Formula & Space group & Case & Method & Remark & Result \\
\hline
bare (0001) face of ruthenium & - & reaction PhPO3H2 → C6H6O3P* + H* (by O-H scission; PhPO3H2 = phenylphosphonic acid), surface cell area 1.01 nm² & optB88-vdW//r²SCAN+rVV10 & r2SCAN+rVV10 missed its lab check on barriers & activation barrier (from the adsorbed state) 0.29 eV; transition-state energy (relative to the separated reactants) -2.75 eV \\
Y-doped wurtzite AlN with Y on 16.7% of cation sites & - & film orientation (0001), -1% biaxial strain, Al40Y8N48 simulation cell, one quasi-random structure & PBEsol & not checked against measurements & longitudinal sound speed along c at open circuit 9.10 km/s \\
gaseous Co(CO)2(NO)(N2) & - & name: dicarbonyl(dinitrogen)(nitrosyl)cobalt & ωB97X-D3(BJ) & - & Hirshfeld charge on the Co atom 0.03 e; Hirshfeld charge on each carbonyl ligand 0.01 e; Hirshfeld charge on the nitrosyl ligand -0.14 e; Hirshfeld charge on the dinitrogen ligand 0.09 e \\
silicon carbide & P63mc, #186 & decohesion between adjacent (10-10) planes, 4H, cleaved between atomic layers 0.89 Å apart, both surfaces terminated by Si and C & r²SCAN & - & rigid separation energy (at a rigid opening of 0.15 Å) 0.279 J/m²; rigid separation energy (at a rigid opening of 0.3 Å) 0.917 J/m²; rigid separation energy (at a rigid opening of 0.45 Å) 1.713 J/m²; rigid separation energy (at a rigid opening of 0.54 Å) 2.217 J/m²; rigid separation energy (at a rigid opening of 0.6 Å) 2.554 J/m²; rigid separation energy (at a rigid opening of 0.8 Å) 3.643 J/m² \\
amorphous AlF3 & - & ligand transfer F* + SiCl2(CH3)2 → Cl* + SiFCl(CH3)2, which hands Cl to a top Al atom (originally bonded to 5 F), 1.39 nm² supercell & rev-vdW-DF2//r²SCAN+rVV10 & not checked against measurements; one site of one small amorphous model & adsorption energy before reaction (negative if bound) -0.97 eV; reaction energy (from the separated reactants to the separated products) -0.10 eV; reaction energy (from the separated reactants to the adsorbed products, before desorption) -0.43 eV; desorption energy of the gaseous product 0.33 eV \\
an isolated pair of neutral Cl and Sr atoms & - & lowest electronic state found & scalar-relativistic r²SCAN & - & energy of the next electron configuration found above the lowest (0.3 Å apart) 0.94 eV; energy of the next electron configuration found above the lowest (0.35 Å apart) 0.85 eV; energy of the next electron configuration found above the lowest (0.4 Å apart) 0.83 eV; energy of the next electron configuration found above the lowest (0.45 Å apart) 0.62 eV; energy of the next electron configuration found above the lowest (0.7 Å apart) 0.57 eV; energy of the next electron configuration found above the lowest (0.9 Å apart) 0.64 eV \\
product adduct in the gas-phase ligand-exchange reaction of GeCl4 with AlH3 to give GeHCl3 and AlH2Cl & - & spin-zero state & ωB97X-D3(BJ) & - & Ge-Cl distance (bond that the reaction breaks) 3.35 Å; Ge-Cl Mayer bond order (bond that the reaction breaks) 0.09; Al-H distance (bond that the reaction breaks) 4.03 Å; Al-H Mayer bond order (bond that the reaction breaks) 0.00; Ge-H distance (bond that the reaction forms) 1.51 Å; Ge-H Mayer bond order (bond that the reaction forms) 0.91 \\
silicon-I & - & interstitial As atom, charge +1, atom: As with 5 Si at 2.23 to 2.86 Å, part of the defect & HSE06 ΔSCF on r²SCAN geometries & such values missed their lab check; one k-point can split like atoms by about 0.3 eV & core-level As 3d binding-energy shift (relative to As on Si's site at charge +1) -1.13 eV \\
reaction SbHF2(g) + e⁻ → SbF2⁺(g) + H⁻(g) + e⁻ & - & - & ωB97M-V//ωB97X-D3(BJ) & not checked against measurements & thermochemical threshold energy at 0 K 10.56 eV \\
Sn on Ga's site with added H near the interface of amorphous SiO2 on amorphous InGaZnO4 (model 2) & - & in the amorphous InGaZnO4, 2.5 Å away from interface 1 & r²SCAN & one site in one model; this method missed its lab check & O-H bond length (charge state +2) 0.991 Å; harmonic O-H stretch wavenumber (charge state +2) 3211 cm-1; anharmonic O-H stretch wavenumber (charge state +2) 2859 cm-1; harmonic O-D stretch wavenumber (charge state +2) 2337 cm-1; anharmonic O-D stretch wavenumber (charge state +2) 2155 cm-1 \\
β-Si3N4(0001) with no adsorbed species & - & band of the umbrella of CH3 bonded to N (4 modes per cell) at the reacting site after the step Hf(NEtMe)4 → Hf(NEtMe)3* + NEtMe*, 1.5 nm² surface cell & PBEsol & not checked against measurements; the product may have lower forms; rough, from few k-points & infrared intensity (per cell, summed over both in-plane directions) 39 km/mol \\
Si in place of one Ir atom 2.2 Å below the Ir(111) surface & - & - & rev-vdW-DF2 & - & height of Si above the clean surface's top atoms -2.11 Å; displacement of Si from the lattice site 0.07 Å; distance from Si to the nearest Ir 2.59 Å; Bader charge of Si 1.10 e; largest displacement of a host atom 0.05 Å \\
cubic indium phosphide & F-43m, #216 & interstitial Ru atom, most stable configuration on the diffusion path & HSE06 & a rival form or path lies close; the same calculation in r2SCAN missed its lab check & relaxation volume (charge 0) 11.8 Å³ \\
4H-SiC (P63mc) with Bi on 2.08% of the Si sites (1.0×10²¹ cm⁻³) & - & periodic array of neutral dopants, site beside 4 C (quasi-cubic), at the undoped r2SCAN lattice, site symmetry 3m, no spin-orbit coupling & r²SCAN & not checked against measurements; another form is close in energy, and other methods may prefer it; its carriers are neither clearly free nor bound & magnetic moment per dopant 0.17 μB; magnetic moment on Bi 0.03 μB; magnetic moment on Bi's neighbors 0.06 μB \\
unsupported c-HfO2(111) film (P-43m, 5 cation layers) & - & clean surface, symmetry-constrained & r²SCAN+rVV10 & not checked against measurements; keeps its phase only while its symmetry is held; the k-mesh can miss a band edge & ionisation energy (face with the higher vacuum level) 7.08 eV; ionisation energy (face with the lower vacuum level) 7.03 eV; electron affinity (face with the higher vacuum level) 2.65 eV; electron affinity (face with the lower vacuum level) 2.60 eV; calculated band gap (counting any surface states) 4.43 eV \\
the reaction Ni(dmap)2* → Ni(dmap)* + dmap* on Si-terminated NiSi2(111) & - & dmap: 1-dimethylamino-2-propoxide & harmonic transition-state theory on RPBE//rev-vdW-DF2 & - & log10 of the forward rate constant in s⁻¹ (200 °C) 5.3; log10 of the forward rate constant in s⁻¹ (300 °C) 6.6; log10 of the forward rate constant in s⁻¹ (400 °C) 7.6; log10 of the backward rate constant in s⁻¹ (300 °C, per site at unit coverages) -20.1; log10 of the reaction probability per collision from the gas (300 °C) -13.1 \\
IrH(PF3)4* → IrH(PF3)3* + PF3* on Si-terminated IrSi(011) (lattice parameters b < a < c) & - & - & optB88-vdW//rev-vdW-DF2 & the same calculation in rev-vdW-DF2 missed its lab check; no saddle, as the path falls straight to the products & energy of the proposed path's top above the adsorbed reactant 0.44 eV; energy of the proposed path's top relative to the gas-phase reactant -0.74 eV \\
chlorine adatom on the Si-terminated (111) facet of C54-type TiSi2 already carrying 8.8 adsorbed Si atoms per nm² & - & supercell area of 1.36 nm² & RPBE//rev-vdW-DF2 & the same calculation in rev-vdW-DF2 missed its lab check on clean surfaces & adsorption energy (negative if bound) -2.92 eV; change in adsorption energy from the clean surface (positive if weaker) -0.06 eV \\
HfF4(100) & - & reaction Hf* + 4 F* + 4 CH3OH(g) → Hf vacancy + Hf(OCH3)4(g) + 4 HF(g) at a top Hf atom (originally bonded to 6 F), 1.52 nm² cell & r²SCAN+rVV10 & this method missed its lab check on which materials etch & overall reaction energy per atom removed 5.53 eV \\
rupture of the Si–N linkage upon HF2⁻ attack on Si(NH2)2F–NHSiH3 (a molecular model of silicon nitride) in aqueous media & - & associative attack at 1 molar etchant, with 4 more water molecules included explicitly & ωB97M-V/SMD//B3LYP-D4 & this method missed its lab check & electronic energy of the reactant complex relative to the separated reactants -39.5 kJ/mol; electronic energy of the first transition state relative to the separated reactants (Si-F forms and H transfer) -22.8 kJ/mol; electronic energy of the first intermediate relative to the separated reactants (adduct) -57.6 kJ/mol; electronic energy of the second transition state relative to the separated reactants (H transfer) -48.4 kJ/mol; electronic energy of the second intermediate relative to the separated reactants (adduct) -118.1 kJ/mol; electronic energy of the third transition state relative to the separated reactants (Si-F forms) -61.6 kJ/mol \\
interstitial H in amorphous InGaZnO4 of low density (5.53 g/cm³) & - & charge -1, as a hydroxyl whose O is bonded to In at 2.26 Å, In at 2.30 Å, In at 2.46 Å, with the next O 2.24 Å from H & r²SCAN & a learned potential made the glass; this method's wavenumbers just missed their lab check & harmonic O-H stretch wavenumber 3660 cm-1; O-H bond length 0.970 Å; Bader charge of H 0.55 e \\
bare TiN(100) & - & Cl atom (bonded to Mo, and to Ti of the surface; one of 4 alike) of intact adsorbed MoCl5, coverage 0.86 per nm² & r²SCAN ΔSCF on r²SCAN+rVV10 geometries & its lab check passed, but had no case like this; may be in another magnetic state & core-level Cl 2p3/2 binding energy (from the Fermi level, calibrated to one measured line) 198.61 eV \\
bare (110) face of molybdenum & - & inhibitor layer of imidazole (bound by imidazole → C3H3N2* + ½ H2), surface cell area 1.54 nm² & rev-vdW-DF2//r²SCAN+rVV10 & r2SCAN+rVV10 missed its lab check on layers' densities and losses & reaction energy per added molecule (from 3.9 to 4.6 per nm²) -1.13 eV; reaction energy per added molecule (from 4.6 to 5.2 per nm²) -1.12 eV; reaction energy per added molecule (from 5.2 to 5.9 per nm²) -0.52 eV; reaction energy per added molecule (from 5.9 to 6.5 per nm²) 0.50 eV \\
Σ13 [-111](431) symmetrical tilt grain boundary in fcc aluminum & - & - & r²SCAN & - & shortest Al-Al distance 2.59 Å \\